Q: What does r²SCAN give for B₆O₁₃Zn₄ in I-43m, No. 217?
A: The upper limit of the phonon spectrum is 1183 cm^-1, the highest Γ-point LO phonon wavenumber is 1180 cm^-1, the DOS-weighted average phonon frequency ωav is 590 cm^-1, the θD (from mean phonon frequency) is 1131 K, the maximum phonon gap width Δω_max is 0 cm^-1 and the E_ZPE is 109.6 meV/atom.